With r2SCAN, we obtain for the neutral Sn_Pd defect (site 2 of 3) in Ca₂Pd₄Ga₃Sn (P4̄m2) (30-atom cell, from the pure elements) a defect formation enthalpy ΔH_f of 1.3 eV.
Calculations on the (11-20) surface of BaAg2 (P6/mmm) (7.2 Å film) with r²SCAN+SOC yield a N(E) within ~0.2 eV of E_F of 0.376 states/eV per atom.
Calculations on the Na_Sr defect in SrAg₂S₂ (P3̄m1) (1 in 9) with r2SCAN yield a substitution energy of 3.2 eV.
With r2SCAN, we obtain for a neutral Zn-on-As antisite (next to 1 Hf, 2 La and 3 Zn) in LaZnHfAs3 (P21/m) (24-atom cell, from the pure elements) a defect formation enthalpy ΔH_f of 2.5 eV.
Calculations on the neutral v_Cs defect in cesium magnesium tribromide (CsMgBr₃) (P6₃/mmc) (30-atom cell) with PBEsol yield a computed max. energy gap near E_F of 4.197 eV and a computed E_LUMO − E_HOMO of 0.000 eV.
Calculations on monoclinic copper germanium sulfide with HSE12s yield a V/N of 19 Å^3/atom.
With LDA, we obtain for HgZn₂SeTe₂ (Pm) (remark: doubtful: it includes the strain energy of another functional's geometry) a ΔH_f of -0.3 eV/atom.
With rMS-RPBEl, we obtain for ordered ScTe₀.₇₅Se₀.₂₅ (Pm3̄m) a V/N of 25 Å^3/atom.